First-principles data

Ge6SiC (P3m1), -3.6% biaxial strain in the (0001) plane by DFT (LDA) → calculated band gap 0.00 eV
C26H12Br4GaS14 (P2_1/m, no. 11), ε_biax = -0.8% in the (001) plane by HSE03 → calculated band gap 0.00 eV